Calculated properties

With DFT (PBEsol), we obtain for Cu substituting for Hg (next to 2 Se and 2 Te) in Cd3Hg2Se4Te (P1) (1 in 6) (remark: doubtful) a net magnetic moment of the simulation cell (spin only) of 0.214 Bohr magnetons and a maximum local spin moment of 0.041 Bohr magnetons.

Calculations on P replacing C (P_C) in Al4 C1 N2 O1 (I-42m) (sublattice concentration 1/5) with r2SCAN meta-GGA (remark: doubtful) yield a net magnetic moment of the simulation cell (spin only) of 0.481 Bohr magnetons and a maximum local spin moment of 0.005 Bohr magnetons.